Computed values

[DFT (PBEsol)] Y6FeSn2 in P-62m: E_f = -0.45 eV/atom
[DFT (PBEsol)] Mn2Ru5RhGa4 in Cm (remark: not the ground state): E_f = -0.30 eV/atom
[WC] K2H2SeS in P1 (remark: doubtful: it includes the strain energy of another functional's geometry): E_f = -0.70 eV/atom
[hybrid DFT (HSE06)] Mg4PdZn2 in R-3m (remark: doubtful: it includes the strain energy of another functional's geometry): E_f = -0.27 eV/atom
[PET-OMat-S (machine-learned potential)] La3Al2 in P4/mbm: E_f = -0.28 eV/atom
[DFT (r2SCAN)] CaAg2Ga in Pnma: E_f = -0.33 eV/atom
[rSCAN] Li4SnSiS6 in P1 (remark: doubtful: it includes the strain energy of another functional's geometry): E_f = -1.13 eV/atom
[DFT (r2SCAN)] Sn5Ge7 in Cm: E_f = 0.06 eV/atom
[DFT (PBEsol)] Rb2LiLuCl6 in Fm-3m: E_f = -2.15 eV/atom
[PET-MAD-S 1.6 (machine-learned potential)] Nb3MoCN2 in Immm: E_f = -0.84 eV/atom
[PET-OMat-S (machine-learned potential)] Hf2Zr2VSe10 in C2/m, two-dimensional structure, layer count 1 (remark: doubtful: it includes the strain energy of another functional's geometry): E_f = -1.19 eV/atom
[rVV10] MoTlOCl4 in C2: E_f = -1.38 eV/atom
[DFT (PBEsol)] Rb2KCu3AsP in R3m: E_f = -0.25 eV/atom
[PET-OMat-S (machine-learned potential)] Sc3BiSe6 in P21/m: E_f = -1.31 eV/atom
[DFT (PBEsol)] MgHgGePbP4 in I-4: E_f = -0.05 eV/atom
[DFT (PBEsol)] ZrCuSn in P-6m2: E_f = -0.42 eV/atom
[DFT (LDA)] InGaTe5 in Cmc21 (remark: doubtful: it includes the strain energy of another functional's geometry): E_f = -0.16 eV/atom
[vdW-DF-C09] La3CoAl3Sn2 in P-62m (remark: doubtful: it includes the strain energy of another functional's geometry): E_f = -0.58 eV/atom
[DFT (r2SCAN)] MgCd3SeTe3 in Pm: E_f = -0.73 eV/atom
[DFT (PBEsol)] BaAg2In2 in P4/nmm: E_f = -0.31 eV/atom
[DFT (r2SCAN)] TiFeIrGa in F-43m: E_f = -0.60 eV/atom
[MACE-MPA-0 (machine-learned potential)] Ni5Sn in Cmmm: E_f = -0.09 eV/atom
[HSE06+D3(BJ)] In2Ga4Te3S3 in Cm (remark: doubtful: it includes the strain energy of another functional's geometry): E_f = -0.53 eV/atom
[MACE-MPA-0 (machine-learned potential)] Mg3Au2InGe3 in Cm: E_f = -0.21 eV/atom
[vdW-DF-cx] Pt4S3Se5 in Pm, two-dimensional structure, layer count 1 (remark: doubtful: it includes the strain energy of another functional's geometry): E_f = -0.27 eV/atom
[DFT (r2SCAN)] Gd2Ge2O7 in C2/m (remark: doubtful: it includes the strain energy of another functional's geometry): E_f = -2.80 eV/atom
[DFT (r2SCAN)] VCr3Ru4 in Im-3m: E_f = 0.03 eV/atom
[DFT (r2SCAN)] Hf2S3 in R-3: E_f = -1.75 eV/atom
[DFT (LDA)] BaIrPtS6 in P312 (remark: doubtful: it includes the strain energy of another functional's geometry): E_f = -0.71 eV/atom
[optPBE-vdW] CaY2Ag6 in P6/mmm (remark: doubtful: it includes the strain energy of another functional's geometry): E_f = -0.30 eV/atom
[DFT (PBEsol)] Au6In3Sb2 in P21/c: E_f = -0.08 eV/atom
[SevenNet-0 (machine-learned potential)] Rb2ZrBr5Cl in I4mm: E_f = -1.80 eV/atom